First-principles data

When the recoil ejection of O from the surface of adsorbate-free MgO(100) (individual trajectory of oxygen recoiling perpendicularly outward from the very top of the slab, initial kinetic energy 11.16 eV, 5 O–Mg bonds to the surface, 0 K, 1.41 nm² cell) is calculated with r2SCAN molecular dynamics, the displacement of O along the outward surface normal after 49.08 fs is 3.55 Å and the displacement of O along the outward surface normal after 60.08 fs is 4.00 Å.

We ran rev-vdW-DF2 on adsorbed BC on the Al-terminated γ-TiAl(110) surface and found that its Bader charge on the adsorbate (net) is -3.07 e, its ΔΦ upon adsorption (1 adsorbate per 1.37 nm²) is 0.00 eV and its highest harmonic wavenumber of the adsorbate is 871 cm^-1.

We ran r2SCAN ΔSCF on r2SCAN+rVV10 geometries on an N atom (bonded to 2 C; accepting an H bond from N) of gaseous N,N'-dimethyl-2,4-pentanediimine (enamine) (Hnacnac) (isolated molecule) and found that its vacuum-referenced N 1s core-level binding energy calibrated against one experimental peak is 402.73 eV, its shift in N 1s core ionisation energy relative to nitrogen attached to 3 H in NH3 gas is -2.79 eV, its initial-state contribution to the N 1s core-level shift relative to N bonded to 3 H in gas-phase NH3 is -0.51 eV and its final-state term of ΔBE(N 1s) vs. gas-phase NH3 (reference N bonded to 3 H) is -2.28 eV.

When the Se adatom on the (111) surface of Cu (space group No. 225) (Se at the A-type step, bound to 2 step-edge Cu, unreconstructed vicinal (557) surface, terrace width 12.4 Å, one Se per 7.6 Å of step length) is calculated with DFT-PBEsol (remark: not checked against measurements; on a coarse k-mesh; may be a saddle), the site energy referenced to the most favourable position at the step is 0.91 eV.